Simulation summary

Crystal  Symmetry  System  Functional  Remark  Result
CsS4SiSm  P212121  (011) surface plane, a half-occupied layer of S termination above a half-occupied layer of Sm, S, Si, a half-occupied layer of S and S, from the bulk band edges  HSE06 hybrid DFT  4f levels left out  ionization potential 6.42 eV
AgBaISe  R-3m  -  r2SCAN+rVV10  -  exfoliation energy 11.1 meV/Å²; exfoliation energy 26 meV/atom; layer ionisation energy 6.49 eV; layer electron affinity 4.51 eV
Ta2O5  Cm  Cl on O's site, site 2a at 0.59 0 0.37  r2SCAN with HSE06 band edges  further charges may be stable  transition level above valence band (+1/0) 4.03 eV; transition level below conduction band (+1/0) 0.61 eV
BaO3Ti  Amm2  (100) surface plane, TiO2 termination above BaO and, on the other side, BaO termination above TiO2  r2SCAN meta-GGA  -  mean surface energy 1.13 J/m²; filled surface states above valence top 0.79 eV; mean tensile surface stress averaged over directions 1.9 N/m
HfO4Zr  Pc  O vacancy defect (VO), an ordered alloy  HSE06 hybrid DFT  -  net spin moment (charge +2) 0 μB; net spin moment (charge +1) 1 μB; net spin moment (charge 0) 0 μB; net spin moment (charge -1) 1 μB; net spin moment (charge -2) 0 μB
AgO3P  P21/c  (10-2) surface plane, O termination above O and AgO  r2SCAN meta-GGA  -  tensile surface stress averaged over directions 0.5 N/m
3C-SiC  F-43m  C on Si's site next to a vacancy of Si  r2SCAN meta-GGA  C_Si–v_Si can rearrange into a lower defect  transition level above valence band (0/-1) 1.10 eV
CaF2  Fm-3m  diffusion of the O_F-Vac_F complex, fluorite-type, q=0  r2SCAN meta-GGA  -  migration barrier (in all three dimensions) 0.99 eV; top of the highest hop in which the guest moves 0.99 eV
BCa2FN2  Pnma  (001) surface plane, Ca termination above N, from the bulk band edges  r2SCAN meta-GGA  -  electron affinity 1.64 eV
BaC2MgO6  R-3c  Ba-site Tb (TbBa), in the growth that favours it most  r2SCAN with HSE06 band edges  -  formation energy with Fermi level in mid gap 1.76 eV
AgCuO2  C2/m  O-site Cl (ClO), in equilibrium with the phases into which the crystal would decompose  r2SCAN with HSE06 band edges  -  formation energy with Fermi level at valence band top (charge +1) 1.18 eV; formation energy with Fermi level at valence band top (charge 0) 1.73 eV; formation energy with Fermi level at valence band top (charge -1) 3.12 eV
corundum (Al2O3)  -  N–C complex (NO–CAl)  HSE06 hybrid DFT  C_Al–N_O(-6) can rearrange into a lower defect; C_Al–N_O(-6) has rearranged away from the named sites; some electrons of C_Al–N_O(-6) may be the host's own; C_Al–N_O(-6) may not be converged; the host may rearrange around C_Al–N_O(-6)  net spin moment (charge -6) 0 μB
W0.267Mo0.733B  Cmcm  statistically disordered mixed crystal  r2SCAN meta-GGA  -  volume 10.3 Å³ per atom
Ag2Cu2O3  I41/amd  neutral Ag vacancy defect (VAg), Ag-rich  r2SCAN meta-GGA  -  unrelaxed formation energy 0.78 eV; change of net moment 1 μB
Au2Nb  P6/mmm  (10-10) surface plane, Au termination above Nb  r2SCAN meta-GGA  -  tensile surface stress averaged over directions 3.8 N/m
TiV7O12  P1  (001) surface, ending in 2 O over 2 V  r2SCAN meta-GGA  -  work function 3.57 eV
yttrium gallium garnet (Ga5O12Y3)  -  O-site N (NO), in the growth that favours it most  r2SCAN with HSE06 band edges  further charges may be stable  formation energy with Fermi level in mid gap 2.57 eV
Ba2F2Mn2OSe2  I4/mmm  (101) surface plane, a half-occupied layer of MnO termination above Ba, from the bulk band edges  r2SCAN meta-GGA  -  electron affinity 1.38 eV
B2Ba2MgO6  R-3m  (0001) surface plane, Ba termination above BO3, from the bulk band edges  HSE06 hybrid DFT  -  electron affinity -2.21 eV
HfO2  Pca21  Y–Sc complex (YHf–ScHf)  HSE06 hybrid DFT  -  binding energy (positive if they attract) (Fermi level at mid-gap) -0.13 eV; binding energy (positive if they attract) (Fermi level at the conduction band's bottom) -0.13 eV
CoO4Sb2  P42/m  (210) surface plane, a half-occupied layer of Co termination above SbO2  r2SCAN+U  -  moment within spheres of topmost atoms (Co) 2.38 μB
zincblende GeSi  F-43m  O–P complex (O_i–P_Ge), an ordered alloy  HSE06 hybrid DFT  -  transition level above valence band (+1/-1) 0.94 eV; transition level below conduction band (+1/-1) 0.16 eV
CdTe  P6422  Te vacancy defect (VTe), in the growth that favours it most  r2SCAN+rVV10 with HSE06 band edges  further charges may be stable  formation energy with Fermi level in mid gap 0.87 eV
PbYb  P4/mmm  (100) surface plane, a half-occupied layer of Yb termination above Pb  r2SCAN meta-GGA  -  outer atoms move out from slab middle (Yb) -0.32 Å
Ba2LiN4Re  P21/m  (001) surface plane, Ba termination above LiN, from the bulk band edges  r2SCAN meta-GGA  -  ionization potential 3.19 eV
Mg0.5Zn0.5TiO3  R-3  statistically disordered mixed crystal  HSE06 hybrid DFT  -  computed band gap 4.90 eV
Cl4CsGa  Pnma  (001) surface plane, Cl termination above Cl and CsCl2  r2SCAN+rVV10  -  surface energy 0.14 J/m²
RuGa3  P42/mnm  Al on Ga's site, site 8j at 0.35 0.35 0.27, in the growth that favours it most  r2SCAN with HSE06 band edges  -  formation energy with Fermi level at valence band top (charge 0) 0.16 eV; formation energy with Fermi level at valence band top (charge -2) 2.26 eV
CsSe3Te  P21/c  Se vacancy defect (VSe), site 4e at 0.35 0.01 0.71, in the growth that favours it most  r2SCAN+rVV10 with HSE06 band edges  further charges may be stable  formation energy with Fermi level at valence band top (charge +2) 1.18 eV; formation energy with Fermi level at valence band top (charge 0) 0.50 eV; formation energy with Fermi level at valence band top (charge -2) 1.87 eV
Sc7Si2Te2  Imm2  (001) surface plane, 2 Sc termination above Sc  r2SCAN meta-GGA  -  work function 2.83 eV
TlHCO2  Pnna  O-site N (NO)  r2SCAN with HSE06 band edges  -  zero phonon line (electron capture at charge 0) 2.59 eV; relaxation energy (electron capture at charge 0) 0.88 eV; mean phonon energy (electron capture at charge 0) 79 meV; classical barrier to nonradiative capture (electron capture at charge 0) 0.83 eV; emission peak if radiative (electron capture at charge 0) 1.71 eV; emission width at 300 K (electron capture at charge 0) 0.65 eV
La2O7Zr2 pyrochlore  -  interstitial O diffusion, ion charge: -2, path: the easiest  HSE06 on a learned potential's paths  -  migration barrier 2.57 eV